At the SOGGA level, a (110)-oriented tetragonal Nb4Mo3Cr surface (P4/mmm, No. 123) (6.7 Å thick film) (remark: doubtful) shows a density of states within about 0.2 eV of the Fermi level of 1.075 states/eV per atom and a spin polarisation near the Fermi level of 6.85 %. According to PBEsol, a slab cut parallel to the (101) plane of CuInSn (around 11 Å thick, {111} surface in the parent cubic setting) (remark: doubtful) has a density of states within about 0.2 eV of the Fermi level of 0.376 states/eV per atom. At the WC level, a (001) film of ScZnIn2 (about 7 Å thick ({0001} on the underlying hexagonal axes), with Ga for the outermost In) shows a density of states within about 0.2 eV of the Fermi level of 0.616 states/eV per atom. According to HISS, a (100)-oriented orthorhombic LaZnAl surface (Pnma, No. 62) (11.5 Å thick film) has a density of states within about 0.2 eV of the Fermi level of 0.473 states/eV per atom. According to r2SCAN, the (11-20) surface of SrRhZnIn (R3m) (6.6 Å film) has a density of states within about 0.2 eV of the Fermi level of 0.611 states/eV per atom. According to SG4, a (100)-oriented tetragonal LaRuGe3 surface (I4mm, No. 107) (4.4 Å thick film) has a density of states within about 0.2 eV of the Fermi level of 0.569 states/eV per atom. According to r2SCAN, the (001) surface of MgAu6Zn5 (Immm) (19.7 Å film) has a density of states within about 0.2 eV of the Fermi level of 0.260 states/eV per atom. According to PBEsol, a (11-20)-oriented rhombohedral YPt2Al surface (R-3m, No. 166) (4.3 Å thick film) (remark: doubtful) has a density of states within about 0.2 eV of the Fermi level of 0.337 states/eV per atom.